Computed values

Calculations on C<sub>6</sub>H<sub>4</sub>Br<sub>2</sub>O<sub>2</sub>Se [No. 7] with r²SCAN+D3(BJ) (remark: doubtful) yield a hole mass (harmonic mean over directions) of 5.123 m_e. Calculations on TiRu<sub>6</sub>Si<sub>5</sub> [No. 65] with AM05 (remark: doubtful: it includes the strain energy of another functional's geometry) yield a formation energy of -0.80 eV per atom. Calculations on C<sub>6</sub>Al<sub>2</sub>Cl<sub>10</sub>N<sub>2</sub>Te<sub>4</sub> [No. 2] with DFT-LDA yield a hole mass (harmonic mean over directions) of 2.061 m_e. With DFT (PBEsol), we obtain for Rh8Li3ZnGe4 [I4/mmm] a density of states within about 0.4 eV of the Fermi level of 0.268 states/eV per atom, a shear modulus (Hill average) of 80.70 GPa, a Young's modulus (Hill average) of 207.6 GPa, an elastic constant C11 of 293.6 GPa, an elastic constant C12 of 132.3 GPa and an elastic constant C13 of 96.26 GPa.